crystal; symmetry; case; method; remark; result
ZnBa₂SbP; P2₁/m, #11; -; r²SCAN+rVV10; -; "rms displacement along one axis at 298 K (Ba) 0.117 Å; rms displacement along one axis at 298 K (Zn) 0.118 Å; rms displacement along one axis at 298 K (Sb) 0.113 Å; rms displacement along one axis at 298 K (P) 0.111 Å"
BiCdO3; R3; at 300 K; DFT-r2SCAN; -; "lattice thermal conductivity 2.9 W/(m K); isotopically pure lattice thermal conductivity 2.9 W/(m K); lattice thermal conductivity in 100 nm grains 2.0 W/(m K); lattice thermal diffusivity 1.2 mm²/s; isochoric heat capacity 2.45 MJ/(m³ K); heat capacity weighted anharmonic linewidth percent of frequency 4.6"
Al₂IrBa; Cmcm, #63; -; PBEsol+SOC; -; "electron phonon coupling lambda 0.42; three lowest branches share of lambda 24 %; superconducting temperature 0.35 K; superconducting temperature anisotropic 0.35 K; superconducting temperature by McMillan's formula 0.43 K; superconducting temperature by Allen and Dynes formula 0.43 K"
scandium orthotantalate (ScTaO₄); Pnc2, #30; -; DFT-r2SCAN; signs depend on the cell's orientation; "Pockels coefficient (r33) 6.40 pm/V; Pockels coefficient (r42) 4.74 pm/V; Pockels coefficient (r23) 4.12 pm/V; Pockels coefficient (r13) 2.28 pm/V; Pockels coefficient (r51) 2.09 pm/V"